formula; symmetry; system; method; remark; result
HfInN₂; P4/mmm; -; r2SCAN; -; "DOS within ~0.4 eV of E_F 0.269 states/eV per atom; modulus of rigidity (Hill average) 85.78 GPa; Hill-averaged Young's modulus 226.2 GPa; largest normal-mode wavenumber at the simulation cell's Brillouin-zone center 505.9 1/cm; energy of mixing ΔE_mix (reference states: HfN and InN, both in space group Fm3̄m) 200.3 meV per atom; polycrystalline Poisson's ratio ν (Hill average) 0.319"
AgCuZn₂; Pmmn; with the lattice vectors of PdCuZn₂; vdW-DF2; -; DOS within ~0.4 eV of E_F 0.302 states/eV per atom
1T-VTe₂; -; -; HSEsol; -; "DOS within ~0.4 eV of E_F 0.399 states/eV per atom; near-E_F spin polarization 38.55 %; maximum local spin moment 1.873 Bohr magnetons"
AgZn₂Al₃; P2/m; -; r2SCAN; -; "DOS within ~0.4 eV of E_F 0.297 states/eV per atom; largest normal-mode wavenumber at the simulation cell's Brillouin-zone center 314.7 1/cm"
Mg₂LaPd₂; Fmmm; -; SOGGA; -; DOS within ~0.4 eV of E_F 0.519 states/eV per atom
CaRh₃SnGe; P6̄m2; -; r2SCAN; doubtful; DOS within ~0.4 eV of E_F 0.445 states/eV per atom
Pd3CuNi2In6; R-3; -; PBEsol; -; DOS within ~0.4 eV of E_F 0.426 states/eV per atom
NbCuNi6; Cmmm; -; r²SCAN+rVV10; -; "DOS within ~0.4 eV of E_F 1.164 states/eV per atom; energy of mixing ΔE_mix (reference states: NbNi₃ and CuNi₃, both in space group I4/mmm) 69.45 meV per atom"